We ran mBEEF on Ag_Au (q = 0) in AuAg₂Sn (P4/mmm, #123) (32-atom cell) and found that its density of states within about 0.4 eV of the Fermi level is 0.292 states/eV per atom. When TaWN₂ (P3m1, #156) is calculated with AM05, the density of states within about 0.4 eV of the Fermi level is 0.601 states/eV per atom. When CaMg8Y3 (P3m1) is calculated with optB88-vdW, the density of states within about 0.4 eV of the Fermi level is 0.997 states/eV per atom. When V_Ir (q = 0) in Ru₂IrNiAl₄ (R-3m, #166) (32-atom cell) is calculated with r2SCAN+rVV10, the density of states within about 0.4 eV of the Fermi level is 0.213 states/eV per atom. We ran HSE on V_N (q = 0) in MgRh₂NiN (P4/mmm, #123) (30-atom cell) and found that its density of states within about 0.4 eV of the Fermi level is 0.392 states/eV per atom. We ran rev-vdW-DF2 on Al_Sn in Ti₃Sn (Pm-3m, #221) (1 in 8) and found that its density of states within about 0.4 eV of the Fermi level is 1.482 states/eV per atom. We ran r2SCAN+SOC on Al substituting for Cu in PtCu3 (Pm-3m) (1 in 24) and found that its density of states within about 0.4 eV of the Fermi level is 0.345 states/eV per atom. We ran r²SCAN on Sc3AgAu2Al3 (P31c) and found that its density of states within about 0.4 eV of the Fermi level is 0.360 states/eV per atom. We ran GGA-PBEsol on Ta_Zr in Hf₃Zr₂Ge₃ (P6₃/mcm, #193) (1 in 8) and found that its density of states within about 0.4 eV of the Fermi level is 0.504 states/eV per atom. We ran GAM on a neutral S vacancy in Co2AuS4 (I41/amd) (28-atom cell) and found that its density of states within about 0.4 eV of the Fermi level is 0.535 states/eV per atom. We ran GGA-PBEsol on Co₂CuAl₂ (I4/mmm, #139) and found that its density of states within about 0.4 eV of the Fermi level is 0.739 states/eV per atom, its spin polarisation near the Fermi level is -51.98 % and its largest spin moment on one atom is 1.208 μB. When Rh_Ti (q = 0) in Ti₂NbRh₃ (P4/mmm, #123) (24-atom cell) is calculated with rMS-RPBEl, the density of states within about 0.4 eV of the Fermi level is 0.764 states/eV per atom.